Computed values

Formula & Space group & System & Functional & Result \\
\hline
scandium gallium aluminum oxide ScGaAl$_2$O$_6$ & R3 & R3 order with 100% unlike pairs & DFT-PBEsol & mean atomic volume 9.5 Å³ per atom \\
CO2 & P3221 & at 10 GPa & DFT-PBEsol & calculated E$_g$^dir 6.509 eV \\